formula  space group  case  functional  remark  result
NiAs-type ScTe  P63/mmc  -2.4% uniaxial strain along [11-20], other dimensions held  r2SCAN meta-GGA  doubtful  average Fermi velocity 3.134 10⁵ m/s
Ga₂TeS  P4/mmm  at 3 GPa  r2SCAN meta-GGA  -  average Fermi velocity 9.440 10⁵ m/s
Mn₂NbSc  P4/mmm  -  MGGAC  doubtful  average Fermi velocity 3.197 10⁵ m/s
ScPt2Ga  P4/mmm  -  PBEsol+SOC  doubtful  average Fermi velocity 6.269 10⁵ m/s
HfN  P63/mmc  started as P63/mmc  revTPSS  doubtful  average Fermi velocity 5.144 10⁵ m/s
chromium monosulfide (CrS)  P6₃/mmc  on the lattice of CrSe  DFT-LDA  doubtful  average Fermi velocity 3.135 10⁵ m/s
ZnIrY₂  P4/mmm  -  HSE06 hybrid DFT  doubtful  average Fermi velocity 5.505 10⁵ m/s
TiNi2Pt  P4/mmm  +1.5% biaxial strain in the (001) plane  GGA-PBEsol  -  average Fermi velocity 1.941 10⁵ m/s; E(ε) − E(0) 5.672 meV per atom; ⟨σ∥⟩ (tension positive) 4.828 GPa
SnZnBa₂  Imm2  -  DFT-LDA  -  average Fermi velocity 2.731 10⁵ m/s
AlInPSb  Pmmm  -  WC  doubtful  average Fermi velocity 8.460 10⁵ m/s
arsenic(II) sulfide (AsS)  Fm3̄m  -  r2SCAN+rVV10  -  average Fermi velocity 12.27 10⁵ m/s
Bi₂SnGa  Fm3̄m  -  LDA (VWN)  doubtful  average Fermi velocity 9.161 10⁵ m/s
Ba2CoAu  R3m  on the lattice of Ba2IrAu  GGA-PBEsol  doubtful  average Fermi velocity 1.935 10⁵ m/s
RhTa  P4/nmm  -  BLYP  doubtful  average Fermi velocity 3.591 10⁵ m/s
CuGaSeTe  R3m  -  r2SCAN+rVV10  doubtful  average Fermi velocity 3.731 10⁵ m/s
PdBaAs  P6̄m2  -  SOGGA  -  average Fermi velocity 4.361 10⁵ m/s
AgAu₂Sb  P4/mmm  -  HSE06 hybrid DFT  doubtful  average Fermi velocity 9.499 10⁵ m/s
IrLa₂Ba  R3̄m  -0.5% biaxial strain in the (0001) plane  GGA-PBEsol  doubtful  average Fermi velocity 2.976 10⁵ m/s
AgInBi  R3m  -  rMGGAC  doubtful  average Fermi velocity 10.89 10⁵ m/s
PtBi  P63/mmc  on the lattice of PtSb  AM05  doubtful  average Fermi velocity 8.876 10⁵ m/s
NiCo₂Mo  P4/mmm  -  HSE06 hybrid DFT  -  average Fermi velocity 4.298 10⁵ m/s
AuPTe  Cm  +2.4% uniaxial strain along [010]  DFT-LDA  doubtful  average Fermi velocity 6.432 10⁵ m/s
Cu3Au-type SnNi₃  -  -0.5% biaxial strain in the (001) plane  r2SCAN meta-GGA  -  average Fermi velocity 1.534 10⁵ m/s; E(ε) − E(0) 0.563 meV per atom; ⟨σ∥⟩ (tension positive) -1.316 GPa
bismuth monotelluride (BiTe)  Fm3̄m  -  DFT-LDA  -  average Fermi velocity 12.34 10⁵ m/s